## rhombohedral ZnCd<sub>5</sub>S<sub>5</sub>Se (R3, No. 146), Br-for-S substitution (site 3 of 3), 1-in-10 replacement
rSCAN results
computed largest energy gap near the Fermi level: 1.331 eV
computed occupied-unoccupied gap: 0.000 eV